Computed values

formula; symmetry; case; method; remark; p-projected spin magnetization within the atom's PAW sphere [electrons]
α-quartz silicon(IV) oxide; P3_221, no. 154; Mg_Si–H_i, charge 0, spin 1/2, about C1 symmetry, nucleus: O with 1 Si at 1.61 Å and 1 Mg at 1.89 Å, with the most spin; hybrid DFT (HSE06); -; 0.401
monoclinic hafnium(IV) oxide; -; V_Hf, charge +1, spin 1/2, about C1 symmetry, nucleus: O with 3 Hf at 2.10 to 2.22 Å and 1 O at 2.19 Å, with the most spin; hybrid DFT (HSE06); "a lower, rearranged state exists; the state is in doubt"; 0.561
α-aluminum(III) oxide; R-3c, no. 167; C_O–H_i, charge 0, spin 1/2, about C1 symmetry, nucleus: O with 4 Al at 1.86 to 1.99 Å, 2.72 Å from the atom with the most spin; hybrid DFT (HSE06); -; 0.027